compound & symmetry & system & method & remark & result \\
\hline
pristine RuAl(110) & - & surface Ru atom (bonded to 6 Al and 4 Ru, and to 2 C and Co of the adsorbate; 0.2 Å above the adsorbate-free surface's top heavy atom) beside intact adsorbed dicobalt hexacarbonyl tert-butylacetylene, at a coverage of 1.00/nm² & r2SCAN+rVV10 & at best metastable, as a reacted form is lower & shortest Ru–Al bond length 2.59 Å; length of the longest ruthenium–aluminum bond 2.74 Å; minimum Ru–Ru bond length 2.91 Å; length of the longest ruthenium–ruthenium bond 3.12 Å; min. Ru-C bond length (C in adsorbate) 2.06 Å; longest Ru–C bond length to the adsorbate 2.10 Å \\
amorphous Ga-Zn oxide (Ga:Zn = 5:1) & - & Zn atom (neighbours O at 1.94, 2.01, 2.06, 2.10 and 2.22 Å; nearest metal Zn at 2.79 Å; 2.58 Å from the defect) at interstitial H (charge +1; as a hydroxyl; nearest metals Ga at 2.5 Å, Zn at 2.6 Å, Ga at 2.8 Å, Ga at 3.4 Å and Zn at 3.5 Å) & DFT (r2SCAN) & not checked against measurements; a learned potential made the glass; includes a lasting rearrangement of the glass; without the cell's charged background, about 0.2 eV higher per unit of positive charge; with the core hole its sign may differ & initial-state Zn 1s binding energy relative to the average for zinc in the defect-free film -0.32 eV; initial-state ΔBE(Zn 1s) vs. the same atom without the defect -0.43 eV \\
alpha-quartz SiO2 & P3221 & Ge on Si's site next to a vacancy of O, charge +1, spin 1/2, about C1 symmetry, nucleus: O with 1 Si at 1.61 Å and 1 Ge at 1.75 Å, 1.75 Å from the atom with the most spin, the highest in isotropic coupling's size of 3 such & hybrid DFT (HSE06) & this charge is never the stable one & ¹⁷O HFC principal value A$_{ii}$ (lowest in magnitude) -79.5 MHz; oxygen-17 hyperfine interaction tensor eigenvalue with the middle absolute value -80.0 MHz; ¹⁷O principal hyperfine coupling constant (largest in magnitude) -121 MHz; A$_{iso}$^core(¹⁷O) 9.49 MHz \\
Ru(0001), with a quarter layer of O in hcp hollows (2×2) & - & C atom (in C2H6N; bonded to 3 H and N; C-N 1.47 Å) of the adsorbed product of the step Hf(NMe2)4 → Hf(NMe2)3* + NMe2*, coverage 0.99 per nm² & r2SCAN ΔSCF on r2SCAN+rVV10 geometries & its lab check passed, but had no case like this; the product may have lower forms & carbon 1s electron binding energy below the Fermi level after calibration against a single experimental peak 285.24 eV \\
a-InGaZnO$_{4}$ cooled at a rate of 270 × 10¹² K/s & - & O atom (bonded to 2 In and 2 Zn; 3.78 Å from the defect) at interstitial H (charge -1; as H on metal; nearest metals In at 1.8 Å, Zn at 2.0 Å, Zn at 2.5 Å, Ga at 3.2 Å and Zn at 3.2 Å) & DFT (r2SCAN) & not checked against measurements; a learned potential made the glass; usually not the lowest form at this charge; includes a lasting rearrangement of the glass; without the cell's charged background, about 0.2 eV higher per unit of positive charge; with the core hole its sign may differ & initial-state O 1s binding energy relative to the average for oxygen in the defect-free film -0.54 eV; initial-state ΔBE(O 1s) vs. the same atom without the defect 0.04 eV \\
Si(100)-(2×1), with one H on each dimer atom & - & ordered monolayer of the alkyne C6H10 (Si-H* + R-C≡CH → Si-CH=CHR*, R = butyl), 3.38 molecules per nm², 2 per cell & BEEF-vdW on rev-vdW-DF2 geometries & this kind of calculation missed its lab check; such changes were mostly too negative & change in work function after coating, taken as the vacuum-level step with band bending neglected -0.89 eV \\
Mg on Si's site in a stack of amorphous SiO2 between Ru(0001) electrodes with 1.1 more O per nm² & - & 2.8 Å from the electrode's outer plane at interface 1, at a site bonded to 4 O, 10.5×10¹³ per cm² & LAK & one site in one model; not checked against measurements & formation energy at the electrode's Fermi level (against hcp Mg and Si) 0.61 eV \\
amorphous HfO2 with 6.7 OH per nm² & - & reaction O-H* + SiPh(OMe)3 → O-SiPh(OMe)2* + MeOH (SiPh(OMe)3 = trimethoxy(phenyl)silane), 1.19 nm² cell & r2SCAN+rVV10 & not checked against measurements; one patch of a glass that a learned potential made & reaction energy from the separated reactants to the adsorbed products -1.34 eV; overall reaction energy, separated reactants to separated products -0.68 eV; ΔE$_{des}$ (gaseous product) 0.66 eV \\
unpassivated, adsorbate-free Ge(001) surface, 2×1 & - & reaction AsH3(g) → AsH2* + H* (dissociative adsorption) at neighbouring atoms of two dimers in one row (bare Ge and bare Ge), periodic surface cell, 2.56 nm² & r2SCAN+rVV10 & not checked against measurements & pre-reaction adsorption energy, negative when bound -0.82 eV; reaction energy ΔE, separated reactants → product -1.54 eV \\
amorphous Ga2O3 & - & O atom (bonded to 3 Ga at 1.88 to 1.92 Å) (the higher in coupling of 2 such), defect-free, quenched sample 2 & LAK on r2SCAN geometries & such values missed their lab check; a learned potential made the glass & ¹⁷O quadrupolar coupling constant C_Q 5.02 MHz \\
an O vacancy with added 2 H near the interface of amorphous SiO2 on amorphous InGaZnO4 (model 2) & - & 1.7 Å into the amorphous SiO2 from interface 1 & HISS & one site in one model; includes a wider rearrangement of the stack; the passivant doesn't stay bonded at the defect; an unsure charge correction; its depth differs with its charge; not checked against measurements & energy change on passivation, atoms exchanged with H$_{2}$ molecules, Fermi level at midgap of amorphous InGaZnO$_{4}$ (negative if exothermic) -4.14 eV \\
alpha-yttrium dicarbide & - & r2SCAN-relaxed structure & r2SCAN with spin–orbit coupling + Boltzmann transport with a constant relaxation time & the same calculation in r2SCAN missed its lab check on Hall coefficients for a constant mean free path & ordinary R$_{H}$ (B ∥ a, B → 0, 295 K) -2.47 ×10⁻¹⁰ m³/C; ordinary Hall coefficient R$_{0}$ in the low-field limit (T = 295 K, H ∥ c, negative for electrons) -1.49 ×10⁻¹⁰ m³/C; directionally averaged low-field Hall coefficient R$_{0}$ at T = 295 K -2.14 ×10⁻¹⁰ m³/C \\